According to ωB97M-V//ωB97X-D3(BJ), the gas-phase dissociative electron attachment e⁻ + SiHCl2 → SiCl2 + H⁻ (remark: not checked against measurements) has a 0 K thermochemical limit for the reaction of 1.08 eV.
According to ωB97M-V//ωB97X-D3(BJ), the gas-phase dissociative ionization e⁻ + SnMe3(OH) → SnMe2(OH)⁺ + CH3 + 2 e⁻ (remark: not checked against measurements) has a 0 K thermochemical limit for the reaction of 9.55 eV.
At the r²SCAN-D4//ωB97X-D3(BJ) level, the gas-phase dissociative ionization e⁻ + TaF4(OH) → TaF3(OH)⁺ + F + 2 e⁻ (remark: not checked against measurements) shows a 0 K thermochemical limit for the reaction of 13.04 eV.
According to PBE0-D3(BJ)//ωB97X-D3(BJ), Cl-atom loss on electron ionization of gaseous Mg(CF3)Cl (products: Mg(CF3)⁺ + Cl + 2 e⁻) (remark: not checked against measurements) has a 0 K thermochemical limit for the reaction of 12.16 eV.
According to CCSD(T)//ωB97X-D3(BJ), the gas-phase dissociative ionization e⁻ + ZnCl(OiPr) → ZnCl + OiPr⁺ (rearranged) + 2 e⁻ (remark: not checked against measurements) has a 0 K thermochemical limit for the reaction of 9.54 eV.
According to PBE0-D3(BJ)//ωB97X-D3(BJ), the gas-phase dissociative ionization e⁻ + MoO2Et → MoO2⁺ + C2H5 + 2 e⁻ (remark: not checked against measurements) has a 0 K thermochemical limit for the reaction of 11.75 eV.
According to B2GP-PLYP-D3(BJ)//ωB97X-D3(BJ), the gas-phase dissociative electron attachment e⁻ + ZrCpH2 → ZrCpH + H⁻ (remark: not checked against measurements) has a 0 K thermochemical limit for the reaction of 2.39 eV.
At the ωB97M-V//ωB97X-D3(BJ) level, the gas-phase dissociative ionization e⁻ + SbH2(OiPr) → SbH(OiPr) + H⁺ + 2 e⁻ (remark: not checked against measurements) shows a 0 K thermochemical limit for the reaction of 16.15 eV.